| compound | space group | functional | result | measured |
|---|---|---|---|---|
| MgO2 (magnesium peroxide) | Pa-3, cubic | r²SCAN | ρ 3.31 g/cm^3; energy above the lowest-energy combination of other phases 121 meV atom⁻¹; cohesive energy 4.33 eV/atom | density 3.3 g/cm³, cohesive energy 303.6 kcal/mol (single crystal, atomization enthalpy at 298.15 K) |
| LiAg2Zn | Fm-3m | r²SCAN | ρ 7.80 g/cm^3; energy above the lowest-energy combination of other phases -15 meV atom⁻¹; cohesive energy 2.35 eV/atom; density of states at the Fermi level 0.28 per eV per atom | - |
| MgZr2O5 | Cmcm | r²SCAN | ρ 4.42 g/cm^3; energy above the lowest-energy combination of other phases 56 meV atom⁻¹; cohesive energy 6.90 eV/atom | - |
| TaCs3Sb8 | C2, monoclinic | r2SCAN+rVV10 | ρ 4.76 g/cm^3; energy above the lowest-energy combination of other phases 87 meV atom⁻¹; cohesive energy 3.05 eV/atom | - |
| BaMoO4 | Pnma | r2SCAN+U | ρ 4.81 g/cm^3; energy above the lowest-energy combination of other phases 44 meV atom⁻¹ | BaMoO4 (I41/a): density 4.975 g/cm³ (298 K) |
| NbAg3Se4 | P-43m, cubic | r2SCAN+rVV10 | ρ 5.29 g/cm^3; energy above the lowest-energy combination of other phases 23 meV atom⁻¹; cohesive energy 3.82 eV/atom | - |
| CuSi2BAs4 | I-4, tetragonal | r²SCAN | ρ 4.79 g/cm^3; energy above the lowest-energy combination of other phases 83 meV atom⁻¹; cohesive energy 3.90 eV/atom | - |
| hexagonal molybdenum phosphide | - | r2SCAN+D4 | ρ 7.37 g/cm^3; energy above the lowest-energy combination of other phases -119 meV atom⁻¹; density of states at the Fermi level 0.36 per eV per atom | density 7.34 g/cm³ (hexagonal, 298 K) |